Calculations on Cr₂Se₂IBr (space group Pmmm, #47) with r²SCAN+rVV10 yield a conduction-band effective mass of 0.14 mₑ. With r2SCAN, we obtain for Na3SbS3 (space group R3m) a conduction-band effective mass of 0.67 mₑ. Calculations on MgMn₂Sb₂ (space group P-3m1, #164) with r²SCAN+rVV10 yield a conduction-band effective mass of 0.67 mₑ. Calculations on Bi₃SICl₂ (space group C2/m, #12) with r²SCAN+rVV10 yield a conduction-band effective mass of 0.45 mₑ. With r²SCAN+rVV10, we obtain for TlAgI₂ (space group I4/mcm, #140) a conduction-band effective mass of 0.45 mₑ. Calculations on ScGaO₃ (space group C2/m, #12) with r2SCAN yield a conduction-band effective mass of 0.49 mₑ. With r2SCAN, we obtain for KSbI4 (space group C2/m) a conduction-band effective mass of 0.71 mₑ. Calculations on YCuTe₂ (space group P2₁/m, #11) with r²SCAN+D4 yield a conduction-band effective mass of 0.55 mₑ.